Simulation summary

We ran TM on SiSe2 in I-42d and found that its formation energy per atom is -0.46 eV/atom. As measured, SiSe2 (phase not stated) has a formation enthalpy of -177.6 kJ/mol (single crystal, 298.15 K, fluorine combustion calorimetry).